compound	symmetry	case	theory	remark	result
NbMoN(101) surface	P4/nmm, No. 129	11.4 Å slab	MVS	-	DOS within ~0.2 eV of EF 0.458 states/eV per atom
IrPt2B2	C2/m, No. 12	-	optB86b-vdW	-	DOS within ~0.2 eV of EF 0.310 states/eV per atom
MgScAu2	-	(110) slab, film thickness ~9 Å	HSE06	-	DOS within ~0.2 eV of EF 0.429 states/eV per atom
La2PdAs(001) surface	Cmcm, No. 63	4.4 Å slab	HSE06	-	DOS within ~0.2 eV of EF 0.871 states/eV per atom
ZrTiSi(001) surface	I4/mmm, No. 139	7.3 Å slab	HSE12s	-	DOS within ~0.2 eV of EF 0.783 states/eV per atom
TaPd	P4/mmm	(110) surface, 5.9 Å film	AM05	-	DOS within ~0.2 eV of EF 0.763 states/eV per atom
CaPdZnGa	R3m, No. 160	-	mBEEF	-	DOS within ~0.2 eV of EF 0.468 states/eV per atom; average electron speed at the Fermi level 6.079 10⁵ m/s
Hf5NbFe4	P4/mmm, No. 123	-	GGA-PBEsol	-	DOS within ~0.2 eV of EF 0.542 states/eV per atom; Voigt–Reuss–Hill shear modulus 75.31 GPa; Young's modulus (Voigt–Reuss–Hill average) 197.6 GPa; elastic stiffness constant C11 319.5 GPa; elastic stiffness constant C12 109.1 GPa; elastic stiffness constant C13 113.8 GPa
Mg4PdAl	-	(100) slab, thickness ~10 Å, Ag replacing the outermost Mg atoms	HSE06	doubtful	DOS within ~0.2 eV of EF 0.291 states/eV per atom
Ag4CuIn(010) surface	Amm2, No. 38	5.9 Å slab	GGA-PBEsol	doubtful	DOS within ~0.2 eV of EF 0.333 states/eV per atom
Ca2PtAu	P21/m	(010) surface, 6.6 Å film	r2SCAN+SOC	-	DOS within ~0.2 eV of EF 0.487 states/eV per atom
Sc2CuGa2	P4/mbm, No. 127	-	LDA	-	DOS within ~0.2 eV of EF 0.675 states/eV per atom
Ta2Ru	P4/mmm, No. 123	-	LDA	-	DOS within ~0.2 eV of EF 0.834 states/eV per atom
FePt4Ni4(100) surface	I4/mmm, No. 139	7.8 Å slab	r²SCAN	-	DOS within ~0.2 eV of EF 0.744 states/eV per atom; spin polarisation near the Fermi level -53.88 %; highest spin moment of any atom 3.312 μB
PtCu2Al(110) surface	F-43m, No. 216	8.4 Å slab	r2SCAN+SOC	doubtful	DOS within ~0.2 eV of EF 0.293 states/eV per atom
HfNb2CN2	I4mm	(110) surface, 4.4 Å film	v2-sregTM	-	DOS within ~0.2 eV of EF 0.498 states/eV per atom